* Fm$\bar{3}$m PbF$_{2}$(110) on a P6$_{3}$/mmc MoSe$_{2}$(0001) substrate: r2SCAN+rVV10 ideal work of separation (W$_{sep}$) 0.263 J/m^2, closest atomic contact across the interface 3.37 Å, interface dipole potential 0.0590 eV
* Fm-3m Ca(111) on Fd-3m YIr2(111): r2SCAN+rVV10 ideal work of separation (W$_{sep}$) 2.47 J/m^2, closest atomic contact across the interface 2.67 Å, work function difference (film minus the substrate) -0.495 eV
* Fm-3m Ca(110) on Fd-3m Ge(110), fit 3: r2SCAN+rVV10 (remark: this method failed a lab check: work of separation) ideal work of separation (W$_{sep}$) 2.61 J/m^2
* Fm$\bar{3}$m Ag(111) on a P6$_{3}$/mmc K$_{3}$P(10$\bar{1}$0) substrate, fit 2: r2SCAN+rVV10 (remark: this method failed a lab check: work of separation) ideal work of separation (W$_{sep}$) 0.569 J/m^2
* Pm$\bar{3}$m ZrRh$_{3}$(100) on a P6$_{3}$/mmc NiSb(10$\bar{1}$0) substrate, fit 3: r2SCAN+rVV10 ideal work of separation (W$_{sep}$) 3.14 J/m^2, closest atomic contact across the interface 2.51 Å, work function difference (film minus the substrate) 0.00879 eV
* P$\bar{4}$2$_{1}$m BaS$_{3}$(101) on a P2$_{1}$/c BaO$_{2}$H$_{2}$(001) substrate: r2SCAN+rVV10 ideal work of separation (W$_{sep}$) 0.767 J/m^2, closest atomic contact across the interface 2.41 Å
* P6/mmm BaAg5(10-10) on I4/mmm MoSi2(101): r2SCAN+rVV10 ideal work of separation (W$_{sep}$) 1.98 J/m^2, closest atomic contact across the interface 2.48 Å, work function difference (film minus the substrate) -0.966 eV
* Pmn21 Cu2MgSiS4(010) on P42/nmc ZrO2(101): r2SCAN+rVV10 ideal work of separation (W$_{sep}$) 0.864 J/m^2, closest atomic contact across the interface 2.04 Å, interface dipole potential 0.949 eV
* F$\bar{4}$3m InP(100) on a Pmmm KAuO$_{2}$(010) substrate: r2SCAN+rVV10 ideal work of separation (W$_{sep}$) 0.605 J/m^2, closest atomic contact across the interface 2.32 Å, interface dipole potential 3.09 eV
* Fm$\bar{3}$m Rb$_{2}$TeCl$_{6}$(111) on a P6$_{3}$mc CdSe(10$\bar{1}$0) substrate: r2SCAN+rVV10 ideal work of separation (W$_{sep}$) 0.242 J/m^2, closest atomic contact across the interface 2.84 Å, interface dipole potential -1.03 eV
* Fm$\bar{3}$m HfN(100) on a F$\bar{4}$3m GaP(110) substrate: r2SCAN+rVV10 (remark: this method failed a lab check: work of separation) ideal work of separation (W$_{sep}$) 1.60 J/m^2
* Pnnm PtGe$_{2}$(110) on a Pm$\bar{3}$m ScRh$_{3}$(100) substrate: r2SCAN+rVV10 ideal work of separation (W$_{sep}$) 3.86 J/m^2, closest atomic contact across the interface 2.33 Å, work function difference (film minus the substrate) -0.524 eV
* Fm$\bar{3}$m Au(100) on a Pnma SrHfO$_{3}$(010) substrate: r2SCAN+rVV10 (remark: this method failed a lab check: work of separation) ideal work of separation (W$_{sep}$) 1.17 J/m^2
* Pnnm PtO$_{2}$(100) on a Pnma YCrO$_{3}$(001) substrate, fit 2: r2SCAN+rVV10 ideal work of separation (W$_{sep}$) 3.47 J/m^2, closest atomic contact across the interface 1.99 Å, interface dipole potential 2.64 eV
* Pa$\bar{3}$ PtP$_{2}$(100) on a P$\bar{4}$m2 InGaAs$_{2}$(100) [zincblende (110)] substrate, fit 4: r2SCAN+rVV10 ideal work of separation (W$_{sep}$) 1.44 J/m^2, closest atomic contact across the interface 2.33 Å, interface dipole potential 0.491 eV
* Fm$\bar{3}$m Pt(111) on an I4/mmm In(101) substrate, fit 4: r2SCAN+rVV10 ideal work of separation (W$_{sep}$) 3.23 J/m^2, closest atomic contact across the interface 2.60 Å, work function difference (film minus the substrate) 1.90 eV